## the gas-phase ion-pair formation e⁻ + HfCpBr2 → HfBr2⁺ + Cp⁻ + e⁻
CCSD(T)//ωB97X-D3(BJ) results
remark: not checked against measurements
thermochemical threshold energy at 0 K: 10.39 eV

## F-43m GaAs containing 3.4×10²⁰ cm⁻³ of Y_Ga defects (1.56% of Ga sites), periodic neutral impurities, r2SCAN lattice of the undoped host, spin-orbit coupling neglected
TASK on r2SCAN geometries results
remark: not checked against measurements
number of free carriers per dopant in the host's bands: 0.00

## cuprite (Cu2O), V_O–Zn_Cu center, charge state +1
r2SCAN results
Bader charge of Cu (mean over 3 atoms 1.9 Å from the defect's centre): 0.26 e
Bader charge of O (one atom 2.7 Å from the defect's centre): -1.14 e
Bader charge of Cu (mean over 6 atoms 3.2 Å from the defect's centre): 0.56 e
Bader charge of O (one atom 3.7 Å from the defect's centre): -1.10 e
Bader charge of Cu (mean over 3 atoms 3.8 Å from the defect's centre): 0.55 e
Bader charge of Cu (one atom 4.1 Å from the defect's centre): 0.57 e

## H at an interstitial site in amorphous In-Ga-Mg oxide (In:Ga:Mg = 1:1:1 at. ratio), sample-averaged value
HISS + transition-state theory with r2SCAN prefactors results
remark: a learned potential made the glass; the activation energy is too high, to judge by measurements on In-Ga-Zn oxides
log10 of the defect's diffusivity in cm²/s (charge +1, at 100 °C): -21.0
log10 of the defect's diffusivity in cm²/s (charge +1, at 200 °C): -16.7
log10 of the defect's diffusivity in cm²/s (charge +1, at 300 °C): -13.9
log10 of the defect's diffusivity in cm²/s (charge +1, at 400 °C): -12.0